formula & case & method & remark & result \\
\hline
clean (110) surface of molybdenum & bis(tert-butylimido)bis(dimethylamido)molybdenum adsorbed on a full inhibitor layer of pyridine (bound by pyridine → C5H4N* + ½ H2; 4.6 per nm²), less one molecule per cell,, 1.54 nm² cell & transition-state theory on optB88-vdW//r²SCAN+rVV10 & not checked against measurements; its electronic state is in doubt; with estimated vibrations & Arrhenius E$_{a}$ for molecular desorption at 250 °C 1.04 eV; log10 of the first-order rate constant for molecular desorption in s⁻¹ at 150 °C 7.3; log10 of the first-order rate constant for molecular desorption in s⁻¹ at 250 °C 9.7; log10 of the first-order rate constant for molecular desorption in s⁻¹ at 350 °C 11.3 \\
SH adsorbed on bare Cu(111) & coverage 1.14 per nm², intact & vdW-DF2 & - & d$_{min}$(S_ads-Cu_surf) 2.38 Å \\
amorphous indium-zinc oxide (5:1 In:Zn) & In atom (bonded to 5 O at 1.99 to 2.28 Å), defect-free, quenched sample 1 & HSE06 on r²SCAN geometries & such values missed their lab check, which had only other elements; a learned potential made the glass; the sign means little, as η is near 1 & ¹¹⁵In quadrupole coupling C_Q (eQV_zz/h) 307 MHz \\
bare Cu2O(111) & ordered monolayer of the phosphonic acid C11H25O3P (R-PO(OH)2 → RPO3H* + H*, R = undecyl, H* on a surface anion), 3.23 molecules per nm², 1 per cell & rev-vdW-DF2 & this kind of calculation missed its lab check; such changes were mostly too negative; a non-stoichiometric surface may be more stable; includes a rearrangement of the surface & work function change upon coating (vacuum level shift, no band bending) -0.85 eV \\
Si(110):H (one H per top Si atom) after 2.4 nm⁻² of the H is displaced by F & removal of one surface atom as SiF(g), 1.25 nm² cell & r²SCAN+rVV10 & not checked against measurements; an upper bound & energy required for removal at the least strongly held site found, any ligands being taken from the surface 5.66 eV \\
P42/nmc tetragonal ZrO$_{2}$, Sr on 3.12% of cation sites, compensating O vacancies on 1.56% of O sites & clamped to the polar phase's (111) plane at +2% biaxial strain, in its own lowest orientation, one quasi-random Zr31SrO63 cell & DFT-PBEsol & not checked against measurements; the tetragonal cell is distorted, and is tetragonal only on average & ⟨ε$_{∞}$⟩ 5.45 \\
(NH$_{2}$ + H)/AlN(10$\bar{1}$0) at full coverage (one NH$_{2}$ atop each surface Al, one H atop each surface N) & band of the bend of NH bonded to three Al (the 4th highest in wavenumber of 4 such; one mode per cell) at the reacting site after the step N-H* + SiMe3(NMe2) → N-SiMe3* + HNMe2, 0.9 nm² cell & r²SCAN+rVV10 & the product may have lower forms & relative weight of the specified vibration in the band 74 % \\
noncentrosymmetric orthorhombic Pca2₁ polymorph of HfO$_{2}$ & (111) film at -3% biaxial strain, uniform polarization reversal with the polar and spacer layers swapping roles & r²SCAN+rVV10 & - & average relative displacement of anions and cations on polarization reversal 0.610 Å; mean effective charge of an anion over its switching displacement -1.96 e \\